Calculated properties

GdCu, slab cut parallel to the (110) plane, about 12 Å thick, with Mg for the outermost Cu
functional: hybrid DFT (HSE06)
theoretical band gap: 0.0 eV